First-principles data

Q: What does transition-state theory on r2SCAN+rVV10 with PBEsol's prefactor give for an osmium adatom on ruthenium (10-10) (remark: this method missed its lab check on barriers; functionals disagree on its spin; the slab's magnetism may be an artefact)?
A: The single-path hopping rate in the second most favourable direction at 25 °C is 1.4e-11 s⁻¹, the single-path hopping rate in the second most favourable direction at 100 °C is 5.8e-07 s⁻¹, the single-path hopping rate in the second most favourable direction at 250 °C is 0.11 s⁻¹ and the single-path hopping rate in the second most favourable direction at 400 °C is 92 s⁻¹.

Q: What does transition-state theory on RPBE with r2SCAN+rVV10's prefactor give for a single Ni adatom on Mo(211) (remark: the same calculation in r2SCAN+rVV10 missed its lab check on barriers)?
A: The single-path hopping rate in the second most favourable direction at 25 °C is 3.9e-08 s⁻¹, the single-path hopping rate in the second most favourable direction at 100 °C is 0.00038 s⁻¹, the single-path hopping rate in the second most favourable direction at 250 °C is 13 s⁻¹ and the single-path hopping rate in the second most favourable direction at 400 °C is 4400 s⁻¹.